Simulation summary

Formula, Space group, Theory, Remark, Result
NiGe(011) on a Bi2O2Se(112) substrate, -, r²SCAN+rVV10, this method failed a lab check: work of separation, work of interfacial separation 1.33 J m-2
Zr4YN4, "C2/m, #12", r2SCAN, -, area of the smallest commensurate cell on diamond(001) with at most 2% strain 158 Å²; ε_misfit (best simple match on diamond(001)) 8.1 %
Mo3Ti, "Immm, #71", r2SCAN, -, V/N 15.6 Å³/atom
P21/c BaO2H2(001) on Pnma SrCaGe(001), -, r²SCAN+rVV10, -, work of interfacial separation 1.07 J m-2; closest atomic contact across the interface 2.34 Å; interfacial dipole shift -1.69 eV
"Na(100) on a NiSb(10-11) substrate, coincidence cell 3", -, r²SCAN+rVV10, -, work of interfacial separation 1.41 J m-2; closest atomic contact across the interface 2.82 Å; ΔΦ (film relative to the substrate) -1.78 eV
LaMg2(100) on a MgO(100) substrate, -, r²SCAN+rVV10, -, closest atomic contact across the interface 2.05 Å; interfacial dipole shift 1.39 eV
"Ge0.625Si0.375/Ge0.875Si0.125, pseudomorphic on Ge(110)", -, HSE06 + SOC, -, conduction band step from the first layer to the second layer 0.0189 eV; valence band step from the second layer to the first layer -0.155 eV; calculated bandgap of the first layer 0.903 eV; calculated bandgap of the second layer 0.767 eV
ZrSi2(010)/SrGd2O4(001) interface, -, r²SCAN+rVV10 with HSE06 band edges, this method failed a lab check: a barrier's change between two metals on one substrate; 4f levels left out, electron Schottky barrier 1.98 eV; hole Schottky barrier 3.11 eV
"Rb2Te(110)/AgCuS(110) heterointerface, coincidence cell 2", -, r²SCAN+rVV10 with HSE06 band edges, -, valence band step from the substrate to the film -0.345 eV; conduction band step from the substrate to the film 1.05 eV
ZrTe2(0001) on a BaCu2O2(100) substrate, -, r²SCAN+rVV10, this method failed a lab check: work of separation, work of interfacial separation 0.623 J m-2
Si2CN4(100)/MgF2(100) heterointerface, -, r²SCAN+rVV10 with HSE06 band edges, -, valence band step from the substrate to the film 3.56 eV; conduction band step from the substrate to the film -0.301 eV
SrNb2O6(011) on a BaZnOS(010) substrate, -, r²SCAN+rVV10, -, work of interfacial separation 0.608 J m-2; closest atomic contact across the interface 2.65 Å; interfacial dipole shift -0.965 eV